Computed values

formula	space group	case	experiment	theory	calculated energy band gap [eV]
α-As2Te3	C2/m	+1.5% shear strain between [001] and [010]	unstrained As2Te3 (C2/m): band gap 1.0 eV (298 K)	r²SCAN+rVV10	0.51